{"formula": "Ag2CdSnSe2S2", "sg": "C2", "xc": "Boltzmann equation in the hybrid HSE06", "off-diagonal share of the lattice thermal conductivity at 300 K in an HSE06 BTE calculation [%]": 8.62, "lattice thermal conductivity anisotropy ratio κ_max/κ_min at 300 K (BTE, HSE06)": 1.14, "smallest eigenvalue of κ_lat (HSE06, phonon BTE, T = 300 K) [W m-1 K-1]": 1.04, "HSE06 average phonon linewidth-to-frequency ratio at 300 K [%]": 4.8, "orientation-averaged phonon thermal conductivity at 300 K calculated with the HSE06 hybrid functional [W m-1 K-1]": 1.12}
{"formula": "Ni2CuSeO6", "sg": "#1", "xc": "Boltzmann equation in the hybrid HSE06", "off-diagonal share of the lattice thermal conductivity at 300 K in an HSE06 BTE calculation [%]": 3.63, "mean frequency-normalised phonon linewidth at 300 K from HSE06 Boltzmann transport [%]": 1.75}
{"formula": "Y2CaTe4", "sg": "#10", "xc": "Boltzmann equation in the hybrid HSE06", "off-diagonal share of the lattice thermal conductivity at 300 K in an HSE06 BTE calculation [%]": 3.12, "lattice thermal conductivity anisotropy ratio κ_max/κ_min at 300 K (BTE, HSE06)": 2.15, "smallest eigenvalue of κ_lat (HSE06, phonon BTE, T = 300 K) [W m-1 K-1]": 1.83, "mean frequency-normalised phonon linewidth at 300 K from HSE06 Boltzmann transport [%]": 1.38, "orientation-averaged phonon thermal conductivity at 300 K calculated with the HSE06 hybrid functional [W m-1 K-1]": 3.1}
{"formula": "ecandrewsite (TiZnO3)", "xc": "Boltzmann equation in the hybrid HSE06", "off-diagonal share of the lattice thermal conductivity at 300 K in an HSE06 BTE calculation [%]": 10.88, "lattice thermal conductivity anisotropy κ_max/κ_min at 300 K (HSE06)": 1.29, "HSE06 lattice thermal conductivity along the least conductive direction at 300 K [W m-1 K-1]": 4.62, "HSE06 average phonon linewidth-to-frequency ratio at 300 K [%]": 3.5, "direction-averaged lattice thermal conductivity κ_lat at 300 K from the HSE06 phonon BTE [W m-1 K-1]": 5.53}
{"formula": "Zn2NI", "sg": "Pnma", "xc": "Boltzmann equation in the hybrid HSE06", "off-diagonal share of the lattice thermal conductivity at 300 K in an HSE06 BTE calculation [%]": 16.69, "lattice thermal conductivity anisotropy ratio κ_max/κ_min at 300 K (BTE, HSE06)": 1.35, "smallest eigenvalue of κ_lat (HSE06, phonon BTE, T = 300 K) [W m-1 K-1]": 1.43, "mean frequency-normalised phonon linewidth at 300 K from HSE06 Boltzmann transport [%]": 5.87, "orientation-averaged phonon thermal conductivity at 300 K calculated with the HSE06 hybrid functional [W m-1 K-1]": 1.6}
{"formula": "BiSbSeBr", "sg": "#166", "xc": "Boltzmann equation in the hybrid HSE06+D3", "remark": "relaxed again to a c axis 10% shorter than its try's", "off-diagonal share of the lattice thermal conductivity at 300 K in an HSE06 BTE calculation [%]": 3.51, "mean frequency-normalised phonon linewidth at 300 K from HSE06 Boltzmann transport [%]": 2.24}
{"formula": "Ba2ScSbO6", "sg": "Fm-3m", "xc": "Boltzmann equation in the hybrid HSE06", "off-diagonal share of the lattice thermal conductivity at 300 K in an HSE06 BTE calculation [%]": 3.00, "lattice thermal conductivity anisotropy ratio κ_max/κ_min at 300 K (BTE, HSE06)": 1.00, "HSE06 lattice thermal conductivity along the least conductive direction at 300 K [W m-1 K-1]": 8.33, "mean frequency-normalised phonon linewidth at 300 K from HSE06 Boltzmann transport [%]": 1.60, "direction-averaged lattice thermal conductivity κ_lat at 300 K from the HSE06 phonon BTE [W m-1 K-1]": 8.33}
{"formula": "cubic pyrochlore Ta2Ca2O7", "xc": "Boltzmann equation in the hybrid HSE06", "off-diagonal share of the lattice thermal conductivity at 300 K in an HSE06 BTE calculation [%]": 22.00, "lattice thermal conductivity anisotropy ratio κ_max/κ_min at 300 K (BTE, HSE06)": 1.00, "smallest eigenvalue of κ_lat (HSE06, phonon BTE, T = 300 K) [W m-1 K-1]": 3.02, "HSE06 average phonon linewidth-to-frequency ratio at 300 K [%]": 3.8, "orientation-averaged phonon thermal conductivity at 300 K calculated with the HSE06 hybrid functional [W m-1 K-1]": 3.02}
{"formula": "MoBa3N3", "sg": "#176", "xc": "Boltzmann equation in the hybrid HSE06", "off-diagonal share of the lattice thermal conductivity at 300 K in an HSE06 BTE calculation [%]": 6.18, "mean frequency-normalised phonon linewidth at 300 K from HSE06 Boltzmann transport [%]": 3.85}
{"formula": "SnIn5Sb3Te", "sg": "#1", "xc": "Boltzmann equation in the hybrid HSE06", "off-diagonal share of the lattice thermal conductivity at 300 K in an HSE06 BTE calculation [%]": 1.66, "mean frequency-normalised phonon linewidth at 300 K from HSE06 Boltzmann transport [%]": 1.22}
{"formula": "Na2CuFeO4", "sg": "P2/m", "xc": "Boltzmann equation in the hybrid HSE06", "off-diagonal share of the lattice thermal conductivity at 300 K in an HSE06 BTE calculation [%]": 3.31, "HSE06 average phonon linewidth-to-frequency ratio at 300 K [%]": 1.8}
{"formula": "AlIn2Sb3", "sg": "#119", "xc": "Boltzmann equation in the hybrid HSE06", "off-diagonal share of the lattice thermal conductivity at 300 K in an HSE06 BTE calculation [%]": 0.46, "lattice thermal conductivity anisotropy ratio κ_max/κ_min at 300 K (BTE, HSE06)": 1.62, "smallest eigenvalue of κ_lat (HSE06, phonon BTE, T = 300 K) [W m-1 K-1]": 9.57, "mean frequency-normalised phonon linewidth at 300 K from HSE06 Boltzmann transport [%]": 0.68, "orientation-averaged phonon thermal conductivity at 300 K calculated with the HSE06 hybrid functional [W m-1 K-1]": 13.5}
{"formula": "ordered Ga0.25Al0.75As", "sg": "#215", "xc": "Boltzmann equation in the hybrid HSE06", "off-diagonal share of the lattice thermal conductivity at 300 K in an HSE06 BTE calculation [%]": 0.55, "lattice thermal conductivity anisotropy ratio κ_max/κ_min at 300 K (BTE, HSE06)": 1.00, "smallest eigenvalue of κ_lat (HSE06, phonon BTE, T = 300 K) [W m-1 K-1]": 48.89, "mean frequency-normalised phonon linewidth at 300 K from HSE06 Boltzmann transport [%]": 0.29, "direction-averaged lattice thermal conductivity κ_lat at 300 K from the HSE06 phonon BTE [W m-1 K-1]": 48.89, "average lattice thermal conductivity at 300 K for a grain size of 20 nm (HSE06) [W m-1 K-1]": 6.21}
{"formula": "BeCd4S5", "sg": "#82", "xc": "Boltzmann equation in the hybrid HSE06", "off-diagonal share of the lattice thermal conductivity at 300 K in an HSE06 BTE calculation [%]": 1.40, "lattice thermal conductivity anisotropy ratio κ_max/κ_min at 300 K (BTE, HSE06)": 1.18, "smallest eigenvalue of κ_lat (HSE06, phonon BTE, T = 300 K) [W m-1 K-1]": 5.95, "mean frequency-normalised phonon linewidth at 300 K from HSE06 Boltzmann transport [%]": 1.10, "orientation-averaged phonon thermal conductivity at 300 K calculated with the HSE06 hybrid functional [W m-1 K-1]": 6.68}
{"formula": "TiGeO4", "sg": "#65", "xc": "Boltzmann equation in the hybrid HSE06", "off-diagonal share of the lattice thermal conductivity at 300 K in an HSE06 BTE calculation [%]": 2.56, "lattice thermal conductivity anisotropy ratio κ_max/κ_min at 300 K (BTE, HSE06)": 1.93, "smallest eigenvalue of κ_lat (HSE06, phonon BTE, T = 300 K) [W m-1 K-1]": 13.90, "mean frequency-normalised phonon linewidth at 300 K from HSE06 Boltzmann transport [%]": 2.40, "direction-averaged lattice thermal conductivity κ_lat at 300 K from the HSE06 phonon BTE [W m-1 K-1]": 18.97, "average lattice thermal conductivity at 300 K for a grain size of 20 nm (HSE06) [W m-1 K-1]": 8.49}
{"formula": "ZnGeO3 ilmenite", "xc": "Boltzmann equation in the hybrid HSE06", "off-diagonal share of the lattice thermal conductivity at 300 K in an HSE06 BTE calculation [%]": 4.26, "lattice thermal conductivity anisotropy ratio κ_max/κ_min at 300 K (BTE, HSE06)": 1.59, "smallest eigenvalue of κ_lat (HSE06, phonon BTE, T = 300 K) [W m-1 K-1]": 6.38, "HSE06 average phonon linewidth-to-frequency ratio at 300 K [%]": 1.9, "orientation-averaged phonon thermal conductivity at 300 K calculated with the HSE06 hybrid functional [W m-1 K-1]": 8.91}
{"formula": "GaZnCuSe3", "sg": "#8", "xc": "Boltzmann equation in the hybrid HSE06", "off-diagonal share of the lattice thermal conductivity at 300 K in an HSE06 BTE calculation [%]": 1.00, "lattice thermal conductivity anisotropy ratio κ_max/κ_min at 300 K (BTE, HSE06)": 1.23, "smallest eigenvalue of κ_lat (HSE06, phonon BTE, T = 300 K) [W m-1 K-1]": 6.16, "mean frequency-normalised phonon linewidth at 300 K from HSE06 Boltzmann transport [%]": 1.90, "direction-averaged lattice thermal conductivity κ_lat at 300 K from the HSE06 phonon BTE [W m-1 K-1]": 6.90, "average lattice thermal conductivity at 300 K for a grain size of 20 nm (HSE06) [W m-1 K-1]": 1.81}
{"formula": "C40 CrSi2", "sg": "P6222", "xc": "Boltzmann equation in the hybrid HSE06", "off-diagonal share of the lattice thermal conductivity at 300 K in an HSE06 BTE calculation [%]": 1.32, "lattice thermal conductivity anisotropy ratio κ_max/κ_min at 300 K (BTE, HSE06)": 1.40, "smallest eigenvalue of κ_lat (HSE06, phonon BTE, T = 300 K) [W m-1 K-1]": 24.81, "HSE06 average phonon linewidth-to-frequency ratio at 300 K [%]": 0.3, "direction-averaged lattice thermal conductivity κ_lat at 300 K from the HSE06 phonon BTE [W m-1 K-1]": 28.10, "measured": "thermal conductivity 6.28 W/(m K)"}
{"formula": "Ca2BiScO6", "sg": "P21/c", "xc": "Boltzmann equation in the hybrid HSE06", "off-diagonal share of the lattice thermal conductivity at 300 K in an HSE06 BTE calculation [%]": 12.82, "lattice thermal conductivity anisotropy κ_max/κ_min at 300 K (HSE06)": 1.18, "HSE06 lattice thermal conductivity along the least conductive direction at 300 K [W m-1 K-1]": 3.87, "HSE06 average phonon linewidth-to-frequency ratio at 300 K [%]": 2.6, "direction-averaged lattice thermal conductivity κ_lat at 300 K from the HSE06 phonon BTE [W m-1 K-1]": 4.13}
{"formula": "Mg2Sn3O8", "sg": "P63mc", "xc": "Boltzmann equation in the hybrid HSE06", "off-diagonal share of the lattice thermal conductivity at 300 K in an HSE06 BTE calculation [%]": 3.51, "lattice thermal conductivity anisotropy ratio κ_max/κ_min at 300 K (BTE, HSE06)": 2.05, "smallest eigenvalue of κ_lat (HSE06, phonon BTE, T = 300 K) [W m-1 K-1]": 6.67, "HSE06 average phonon linewidth-to-frequency ratio at 300 K [%]": 1.3, "direction-averaged lattice thermal conductivity κ_lat at 300 K from the HSE06 phonon BTE [W m-1 K-1]": 11.36}
{"formula": "AlZnSbTe", "sg": "#160", "xc": "Boltzmann equation in the hybrid HSE06", "off-diagonal share of the lattice thermal conductivity at 300 K in an HSE06 BTE calculation [%]": 0.26, "lattice thermal conductivity anisotropy κ_max/κ_min at 300 K (HSE06)": 1.13, "HSE06 lattice thermal conductivity along the least conductive direction at 300 K [W m-1 K-1]": 14.23, "HSE06 average phonon linewidth-to-frequency ratio at 300 K [%]": 0.6, "direction-averaged lattice thermal conductivity κ_lat at 300 K from the HSE06 phonon BTE [W m-1 K-1]": 15.44}
{"formula": "GaY2Te", "sg": "#63", "xc": "Boltzmann equation in the hybrid HSE06", "off-diagonal share of the lattice thermal conductivity at 300 K in an HSE06 BTE calculation [%]": 2.03, "mean frequency-normalised phonon linewidth at 300 K from HSE06 Boltzmann transport [%]": 0.71}
{"formula": "ZnInON", "sg": "Pca21", "xc": "Boltzmann equation in the hybrid HSE06", "off-diagonal share of the lattice thermal conductivity at 300 K in an HSE06 BTE calculation [%]": 1.00, "lattice thermal conductivity anisotropy ratio κ_max/κ_min at 300 K (BTE, HSE06)": 1.19, "smallest eigenvalue of κ_lat (HSE06, phonon BTE, T = 300 K) [W m-1 K-1]": 25.03, "mean frequency-normalised phonon linewidth at 300 K from HSE06 Boltzmann transport [%]": 0.89, "direction-averaged lattice thermal conductivity κ_lat at 300 K from the HSE06 phonon BTE [W m-1 K-1]": 27.32, "average lattice thermal conductivity at 300 K for a grain size of 20 nm (HSE06) [W m-1 K-1]": 5.86}
{"formula": "BeY2CaO5", "sg": "#33", "xc": "Boltzmann equation in the hybrid HSE06", "off-diagonal share of the lattice thermal conductivity at 300 K in an HSE06 BTE calculation [%]": 33.45, "lattice thermal conductivity anisotropy ratio κ_max/κ_min at 300 K (BTE, HSE06)": 1.13, "smallest eigenvalue of κ_lat (HSE06, phonon BTE, T = 300 K) [W m-1 K-1]": 2.04, "mean frequency-normalised phonon linewidth at 300 K from HSE06 Boltzmann transport [%]": 3.60, "orientation-averaged phonon thermal conductivity at 300 K calculated with the HSE06 hybrid functional [W m-1 K-1]": 2.18}
{"formula": "zincospiroffite (Zn2Te3O8)", "xc": "Boltzmann equation in the hybrid HSE06", "off-diagonal share of the lattice thermal conductivity at 300 K in an HSE06 BTE calculation [%]": 29.20, "lattice thermal conductivity anisotropy ratio κ_max/κ_min at 300 K (BTE, HSE06)": 1.78, "smallest eigenvalue of κ_lat (HSE06, phonon BTE, T = 300 K) [W m-1 K-1]": 1.14, "mean frequency-normalised phonon linewidth at 300 K from HSE06 Boltzmann transport [%]": 4.29, "direction-averaged lattice thermal conductivity κ_lat at 300 K from the HSE06 phonon BTE [W m-1 K-1]": 1.50, "average lattice thermal conductivity at 300 K for a grain size of 20 nm (HSE06) [W m-1 K-1]": 1.11}
{"formula": "AuLa3O", "sg": "#62", "xc": "Boltzmann equation in the hybrid HSE06", "off-diagonal share of the lattice thermal conductivity at 300 K in an HSE06 BTE calculation [%]": 11.54, "HSE06 average phonon linewidth-to-frequency ratio at 300 K [%]": 3.0}
{"formula": "La2OS2", "sg": "#14", "xc": "Boltzmann equation in the hybrid HSE06", "off-diagonal share of the lattice thermal conductivity at 300 K in an HSE06 BTE calculation [%]": 7.66, "lattice thermal conductivity anisotropy ratio κ_max/κ_min at 300 K (BTE, HSE06)": 1.30, "smallest eigenvalue of κ_lat (HSE06, phonon BTE, T = 300 K) [W m-1 K-1]": 2.73, "mean frequency-normalised phonon linewidth at 300 K from HSE06 Boltzmann transport [%]": 2.02, "orientation-averaged phonon thermal conductivity at 300 K calculated with the HSE06 hybrid functional [W m-1 K-1]": 3.19}
{"formula": "clinopyroxene MgGeO3", "xc": "Boltzmann equation in the hybrid HSE06", "off-diagonal share of the lattice thermal conductivity at 300 K in an HSE06 BTE calculation [%]": 4.73, "lattice thermal conductivity anisotropy ratio κ_max/κ_min at 300 K (BTE, HSE06)": 1.92, "smallest eigenvalue of κ_lat (HSE06, phonon BTE, T = 300 K) [W m-1 K-1]": 8.28, "mean frequency-normalised phonon linewidth at 300 K from HSE06 Boltzmann transport [%]": 1.23, "direction-averaged lattice thermal conductivity κ_lat at 300 K from the HSE06 phonon BTE [W m-1 K-1]": 10.87, "average lattice thermal conductivity at 300 K for a grain size of 20 nm (HSE06) [W m-1 K-1]": 4.07}
{"formula": "TmLi3S3", "sg": "#148", "xc": "Boltzmann equation in the hybrid HSE06", "off-diagonal share of the lattice thermal conductivity at 300 K in an HSE06 BTE calculation [%]": 6.00, "lattice thermal conductivity anisotropy κ_max/κ_min at 300 K (HSE06)": 1.13, "HSE06 lattice thermal conductivity along the least conductive direction at 300 K [W m-1 K-1]": 3.45, "HSE06 average phonon linewidth-to-frequency ratio at 300 K [%]": 2.0, "direction-averaged lattice thermal conductivity κ_lat at 300 K from the HSE06 phonon BTE [W m-1 K-1]": 3.74}
{"formula": "Ta3LaO9", "sg": "#62", "xc": "Boltzmann equation in the hybrid HSE06", "off-diagonal share of the lattice thermal conductivity at 300 K in an HSE06 BTE calculation [%]": 23.73, "mean frequency-normalised phonon linewidth at 300 K from HSE06 Boltzmann transport [%]": 2.65}
{"formula": "ScGaO3", "sg": "R-3", "xc": "Boltzmann equation in the hybrid HSE06", "off-diagonal share of the lattice thermal conductivity at 300 K in an HSE06 BTE calculation [%]": 5.36, "lattice thermal conductivity anisotropy ratio κ_max/κ_min at 300 K (BTE, HSE06)": 1.03, "HSE06 lattice thermal conductivity along the least conductive direction at 300 K [W m-1 K-1]": 10.5, "mean frequency-normalised phonon linewidth at 300 K from HSE06 Boltzmann transport [%]": 2.18, "direction-averaged lattice thermal conductivity κ_lat at 300 K from the HSE06 phonon BTE [W m-1 K-1]": 10.72}
{"formula": "SnCuON", "sg": "#26", "xc": "Boltzmann equation in the hybrid HSE06", "off-diagonal share of the lattice thermal conductivity at 300 K in an HSE06 BTE calculation [%]": 1.97, "lattice thermal conductivity anisotropy ratio κ_max/κ_min at 300 K (BTE, HSE06)": 1.41, "smallest eigenvalue of κ_lat (HSE06, phonon BTE, T = 300 K) [W m-1 K-1]": 7.43, "mean frequency-normalised phonon linewidth at 300 K from HSE06 Boltzmann transport [%]": 1.79, "orientation-averaged phonon thermal conductivity at 300 K calculated with the HSE06 hybrid functional [W m-1 K-1]": 9.5}